Simulation summary

Task: estimate the DFT-r2SCAN result for a neutral S-on-Se antisite in Pb4SSeTe2 [Pm] (32-atom cell, from the pure elements).
Answer: E_f 0.11 eV

Task: estimate the OFR2 result for a neutral zirconium antisite on the hafnium site in Hf2ZrS4Se2 [P-3m1] (36-site supercell, all Δμ = 0 relative to the elemental phases) (remark: doubtful: it includes the strain energy of another functional's geometry).
Answer: E_f 0.04 eV

Task: estimate the SOGGA result for a neutral germanium antisite on the titanium site in titanium ruthenium germanide (TiRuGe) [Pnma] (24-site supercell, all Δμ = 0 relative to the elemental phases) (remark: doubtful: it includes the strain energy of another functional's geometry).
Answer: E_f 2.23 eV

Q: What does DFT-PBEsol give for a neutral Ir vacancy (site 2 of 3) in Ca2Ir4ZnP3 [P-4m2] (30-atom cell, from the pure elements)?
A: The E_f is 1.48 eV.

Q: What does PET-OMAD-S (machine-learned potential) give for a neutral tin vacancy in ZrRu2Sn intermetallic [Fm-3m] (32-site supercell, all Δμ = 0 relative to the elemental phases)?
A: The E_f is 4.68 eV.

Q: What does r²SCAN+D3(BJ) give for a neutral gallium antisite on the indium site (site 1 of 2) in scandium indium gallium nitride (Sc2In3GaN6) [C2/m] (36-site supercell, all Δμ = 0 relative to the elemental phases)?
A: The E_f is -0.34 eV.

Q: What does TPSS give for a neutral antimony vacancy in AgSbS2 [P-1] (32-site supercell, all Δμ = 0 relative to the elemental phases) (remark: doubtful: it includes the strain energy of another functional's geometry)?
A: The E_f is 1.77 eV.

Task: estimate the DFT-PBEsol result for a neutral copper antisite on the zinc site (13-fold site) in Au2CuZn4 intermetallic [R-3m] (28-site supercell, all Δμ = 0 relative to the elemental phases).
Answer: E_f 0.33 eV

Task: estimate the vdW-DF-cx result for a neutral magnesium interstitial in Mg7Al intermetallic [I4/mmm] (in the aluminum-rich limit, using a cell of 40 atoms) (remark: doubtful: it includes the strain energy of another functional's geometry).
Answer: E_f 1.75 eV

Q: What does r²SCAN-L give for a neutral C interstitial in Ag12Zn3Al [P4/mmm] (32-atom cell, from the pure elements) (remark: doubtful: it includes the strain energy of another functional's geometry)?
A: The E_f is 3.16 eV.

Task: estimate the rMS-RPBEl result for a neutral Al-on-In antisite in In2Al5Sb7 [Imm2] (28-atom cell, from the pure elements) (remark: doubtful: it includes the strain energy of another functional's geometry).
Answer: E_f -0.25 eV

Q: What does DFT-PBEsol give for a neutral silicon interstitial in Ba3Fe3Si2TaO14 [P321] (46-site supercell, all Δμ = 0 relative to the elemental phases) (remark: not the ground state)?
A: The E_f is -2.10 eV.

Q: What does PET-OMat-S (machine-learned potential) give for a neutral nickel vacancy in Ca3Ni4Sn4 intermetallic [I-43m] (33-site supercell, all Δμ = 0 relative to the elemental phases)?
A: The E_f is 0.75 eV.

Q: What does rVV10 give for a neutral Ge vacancy (site 3 of 3) in Sn4Ge4SSe7 [Pm] (32-atom cell, from the pure elements)?
A: The E_f is 1.54 eV.

Task: estimate the r²SCAN+SOC result for a neutral gold vacancy (site 3 of 3) in Ca6Au5Cu intermetallic [Cmmm] (36-site supercell, all Δμ = 0 relative to the elemental phases) (remark: doubtful: it includes the strain energy of another functional's geometry).
Answer: E_f 1.38 eV

Q: What does DFT (LDA) give for a neutral aluminum vacancy in cobalt aluminum germanide (Co2AlGe) [P4/mmm] (32-site supercell, all Δμ = 0 relative to the elemental phases) (remark: doubtful: it includes the strain energy of another functional's geometry)?
A: The E_f is 2.01 eV.